[PBEsol] PbSiGe₂ (space group P4̄m2, no. 115): density of states within about 0.4 eV of the Fermi level = 0.129 states/eV per atom
[r²SCAN] ThNi2P2 (space group P4/nmm): formation energy = -1.08 eV/atom
[PBEsol] HfSnPt₂S₈, isolated sheet: formation energy = -0.67 eV/atom
[HSE06] (100)-oriented ordered Hf₀.₅Ti₀.₅O₂ surface (space group I4̄m2, no. 119), film 5.8 angstroms in thickness: computed band gap = 4.13 eV [observed: Hf0.5Ti0.5O2 (orthorhombic, Pbcn): optical gap = 3.42 eV (film, annealed, indirect allowed transition, XPS Hf:Ti 0.38:0.62, optical absorption)]
[PBE] Pd2InSb (space group Pmma): lattice constant a = 5.248 Å, lattice constant b = 5.266 Å, lattice constant c = 5.659 Å, density = 9.544 g/cm³, mean distance to the nearest neighbour = 2.738 Å, shortest distance between two atoms = 2.687 Å
[r²SCAN] (101̄0)-oriented NbCo₃ surface (space group P6₃/mmc, no. 194), film 9.0 angstroms in thickness: work function = 4.20 eV
[LDA] ordered Zr₀.₅Ti₀.₅N (space group P4/mmm, no. 123), point defect V_Ti⁰, supercell size: 32 atoms, reference: pure elements: formation energy = 3.40 eV
[optB88-vdW] K₄BiSbO₅ (space group Amm2, no. 38) (remark: doubtful: the cell and its end members may not have kept one structure): energy of mixing from K4Sb2O5 and K4Bi2O5 in the Amm2 structure = 16.61 meV/atom